| crystal | space group | functional | spin moment of V [μB] |
|---|---|---|---|
| VCl₃ | #148 | r2SCAN+rVV10 | 1.72 |
| KV₄O₁₀ | #63 | PBEsol | 0.00 |